Ta3Nb2Ge [Cmmm, no. 65]
functional: PET-OMat-S (machine-learned potential)
bulk modulus B: 175 GPa

Ag2CuSnSe4 [I-4]
functional: GGA-PBEsol
bulk modulus B: 61 GPa

Ti3SiC [Pnma]
functional: PET-OMAD-S (machine-learned potential)
bulk modulus B: 149 GPa

PdNi4S8 [F-43m, no. 216]
functional: PET-OMat-S (machine-learned potential)
bulk modulus B: 80 GPa

As2SO [P-1, no. 2]
functional: r2SCAN+D3(BJ)
bulk modulus B: 21 GPa

Y2LuSc3Pd6 [Immm, no. 71]
functional: r²SCAN
bulk modulus B: 109 GPa

BaCaBi [P4/nmm, no. 129]
functional: GGA-PBEsol
bulk modulus B: 27 GPa

BaCa2Mg2In2 [R-3m]
functional: GGA-PBEsol
bulk modulus B: 28 GPa

Co3Cu4Al7 [P4/mmm]
functional: r²SCAN
bulk modulus B: 154 GPa

Na2TeF6 [P312, no. 149]
functional: WC
bulk modulus B: 28 GPa

Sr5CaO6 [C2/m]
functional: MACE-MPA-0 (machine-learned potential)
bulk modulus B: 88 GPa

Y3In3ZrTe8 [R-3m]
functional: PET-MAD-S 1.6 (machine-learned potential)
bulk modulus B: 29 GPa